First-principles data

compound, symmetry, method, result
Mo₄WSi₃, I4/mcm, r²SCAN, "plasma frequency 3.42 eV; v_F,rms 3.64 ×10⁵ m/s; interconnect figure of merit ρλ 16.1 ×10⁻¹⁶ Ω m²; minimum plasma frequency 3.14 eV; ω_p,max 3.55 eV; product of bulk resistivity and mean free path (ρ_0λ) along the optimal axis 14.9 ×10⁻¹⁶ Ω m²"
SnLa₃Si, Cmmm, r²SCAN, "plasma frequency 1.57 eV; v_F,rms 2.05 ×10⁵ m/s; interconnect figure of merit ρλ 47.0 ×10⁻¹⁶ Ω m²; minimum plasma frequency 1.54 eV; ω_p,max 1.62 eV; product of bulk resistivity and mean free path (ρ_0λ) along the optimal axis 44.6 ×10⁻¹⁶ Ω m²"
Bi₂Pt₆As, C2/m, r²SCAN, "plasma frequency 3.59 eV; v_F,rms 3.72 ×10⁵ m/s; interconnect figure of merit ρλ 15.6 ×10⁻¹⁶ Ω m²; minimum plasma frequency 3.02 eV; ω_p,max 4.05 eV; product of bulk resistivity and mean free path (ρ_0λ) along the optimal axis 12.2 ×10⁻¹⁶ Ω m²"
GaMoGe, Fdd2, r²SCAN, "plasma frequency 3.44 eV; v_F,rms 3.45 ×10⁵ m/s; interconnect figure of merit ρλ 15.1 ×10⁻¹⁶ Ω m²; minimum plasma frequency 3.37 eV; ω_p,max 3.55 eV; product of bulk resistivity and mean free path (ρ_0λ) along the optimal axis 14.8 ×10⁻¹⁶ Ω m²"
U₂AsON, P3m1, r²SCAN, "plasma frequency 0.55 eV; v_F,rms 0.93 ×10⁵ m/s; interconnect figure of merit ρλ 164 ×10⁻¹⁶ Ω m²; minimum plasma frequency 0.52 eV; ω_p,max 0.57 eV; product of bulk resistivity and mean free path (ρ_0λ) along the optimal axis 158 ×10⁻¹⁶ Ω m²"
Pt₂HoSi₂, P4/nmm, r²SCAN, "plasma frequency 5.03 eV; v_F,rms 6.11 ×10⁵ m/s; interconnect figure of merit ρλ 12.4 ×10⁻¹⁶ Ω m²; minimum plasma frequency 4.03 eV; ω_p,max 5.46 eV; product of bulk resistivity and mean free path (ρ_0λ) along the optimal axis 10.5 ×10⁻¹⁶ Ω m²"
ZrLa₇, Fm3̄m, r²SCAN, "plasma frequency 2.77 eV; v_F,rms 2.48 ×10⁵ m/s; interconnect figure of merit ρλ 17.8 ×10⁻¹⁶ Ω m²"
In₂CuBa₆N, C2/m, r²SCAN, "plasma frequency 1.82 eV; v_F,rms 2.94 ×10⁵ m/s; interconnect figure of merit ρλ 46.6 ×10⁻¹⁶ Ω m²; minimum plasma frequency 1.66 eV; ω_p,max 1.90 eV; product of bulk resistivity and mean free path (ρ_0λ) along the optimal axis 42.2 ×10⁻¹⁶ Ω m²"
CrNi2Ir, I-4m2, r²SCAN, "plasma frequency 4.15 eV; v_F,rms 3.24 ×10⁵ m/s; interconnect figure of merit ρλ 9.72 ×10⁻¹⁶ Ω m²; minimum plasma frequency 2.39 eV; ω_p,max 4.80 eV; product of bulk resistivity and mean free path (ρ_0λ) along the optimal axis 7.44 ×10⁻¹⁶ Ω m²"
RhTiGe, P6̄2m, r²SCAN, "plasma frequency 2.39 eV; v_F,rms 1.99 ×10⁵ m/s; interconnect figure of merit ρλ 18.6 ×10⁻¹⁶ Ω m²; minimum plasma frequency 1.92 eV; ω_p,max 3.13 eV; product of bulk resistivity and mean free path (ρ_0λ) along the optimal axis 12.3 ×10⁻¹⁶ Ω m²"
Tm3Al2, P42/mnm, r²SCAN, "plasma frequency 1.26 eV; v_F,rms 1.57 ×10⁵ m/s; interconnect figure of merit ρλ 53.5 ×10⁻¹⁶ Ω m²; minimum plasma frequency 1.25 eV; ω_p,max 1.26 eV; product of bulk resistivity and mean free path (ρ_0λ) along the optimal axis 53.0 ×10⁻¹⁶ Ω m²"
Mn2Ni3Pt3, Pmmm, r²SCAN, "plasma frequency 5.13 eV; v_F,rms 4.99 ×10⁵ m/s; interconnect figure of merit ρλ 10.8 ×10⁻¹⁶ Ω m²; minimum plasma frequency 5.02 eV; ω_p,max 5.26 eV; product of bulk resistivity and mean free path (ρ_0λ) along the optimal axis 10.1 ×10⁻¹⁶ Ω m²"